First-principles data

Si6Ge2CSn3 (space group Cm) by LAK (remark: doubtful: it includes the strain energy of another functional's geometry) => enthalpy of mixing ΔH_mix from the Cm end members Si2GeSn and Si2CSn 124.3 meV/atom